Simulation summary

We ran PBEsol ΔSCF on r2SCAN+rVV10 geometries on a surface Pt atom (bonded to 9 Pt, and to N of the adsorbate; 0.1 Å above the adsorbate-free surface's top heavy atom; one of 2 alike) beside the adsorbed product of the step Hf(NMe2)4 → Hf(NMe2)3* + NMe2* on bare Pt(111) (coverage 0.94 per nm²) (remark: its lab check passed, but had no case like this; the program warned about the relaxation's electronic state; the product may have lower forms) and found that its core-level Pt 4f7/2 binding energy (from the Fermi level, calibrated to one measured line) is 71.35 eV and its core-level Pt 4f7/2 binding-energy shift (relative to the substrate's own line) is 0.29 eV.